## tungsten sulfoselenide (Pnnm, no. 58)
r2SCAN+rVV10 results
E$_{f}$: -0.77 eV per atom

## Co$_{2}$Ga$_{2}$GeAs (R3m, no. 160)
r²SCAN results
E$_{f}$: -0.09 eV per atom

## BiRuSe (P2$_{1}$/c, no. 14)
r²SCAN results
E$_{f}$: -0.30 eV per atom

## CuGe2N3 (Cmc21)
r²SCAN results
E$_{f}$: -0.02 eV per atom

## CaHf$_{2}$GeO$_{7}$ (Cmcm, no. 63)
HSEsol results
E$_{f}$: -3.18 eV per atom

## CuIn3Se5 (P21)
r2SCAN+rVV10 results
E$_{f}$: -0.59 eV per atom

## Pd$_{3}$TeO$_{6}$ (Ia-3, no. 206)
r²SCAN results
E$_{f}$: -0.55 eV per atom

## LiNiAlO4 (P4122)
r2SCAN+U results
E$_{f}$: -2.10 eV per atom

## Ir$_{3}$AuSn$_{4}$ (P2$_{1}$/c, no. 14)
r²SCAN results
E$_{f}$: -0.23 eV per atom

## full-Heusler Co$_{2}$VSi
r²SCAN results
E$_{f}$: -0.47 eV per atom

## ZrRh (Cmcm, no. 63)
r²SCAN results
E$_{f}$: -0.85 eV per atom

## Ni$_{5}$As$_{3}$ (C2/c, no. 15)
r²SCAN results
E$_{f}$: -0.19 eV per atom